Ba3Mg5Ge4 (P-43m)
functional: PBEsol
remark: doubtful: the cell and its end members may not have kept one structure
energy of mixing from Mg2Ge and Ba2Ge in the Fm-3m structure: 74.31 meV/atom